underdense amorphous InGaZnO4 of density 5.53 g/cm³, O atom (bonded to 1 In, 1 Ga and 2 Zn; to 1 Ga and 2 Zn without the defect; 3.66 Å from the defect) at an O vacancy holding one H (charge +1; as H on metal; the missing O was bonded to 1 In, 2 Ga and 1 Zn; nearest metals Ga at 1.7 Å, In at 2.5 Å, Ga at 2.6 Å, Zn at 2.7 Å and Ga at 3.4 Å) by r2SCAN (remark: such values missed their lab check; a learned potential made the glass) → C_Q (e²qQ/h) of ¹⁷O 5.17 MHz, asymmetry parameter of the nuclear quadrupole interaction 0.73
a-In-Zn-O (cation ratio In:Zn = 1:2), Zn atom (bonded to 4 O; 2.71 Å from the defect) at interstitial H (charge -1; as a hydroxyl; nearest metals In at 2.6 Å, Zn at 2.7 Å, In at 2.8 Å, Zn at 2.8 Å and Zn at 2.9 Å) by LAK on r²SCAN geometries (remark: such values missed their lab check; a learned potential made the glass; metals trap two of the electrons, and in HSE06 such forms are almost never as stable as charge +1; includes a lasting rearrangement of the glass) → ⁶⁷Zn NQCC (C_Q) 7.6 MHz
F⁻-induced Si–C bond rupture in Si(OH)3-CH2SiH3 (a molecular model of SiC or SiCO) in aqueous media, extra explicit waters: 3, etchant: 1 M, mechanism: associative by PBE0-D3(BJ)/SMD//B3LYP-D4 (remark: this method missed its lab check; the change with temperature is unreliable) → log10 of the Eyring rate constant per bond (s⁻¹) at 80 °C and 1 M etchant -8.8
adsorbed AlHF2 on Ir(111) by rev-vdW-DF2 (remark: this method missed its lab check on binding energies; a bond is so stretched that an adsorbate may be little more than its pieces) → harmonic ΔG_ads at 200 °C, 10 Pa -1.32 eV, harmonic ΔG_ads at 300 °C, 10 Pa -1.07 eV, harmonic ΔG_ads at 400 °C, 10 Pa -0.83 eV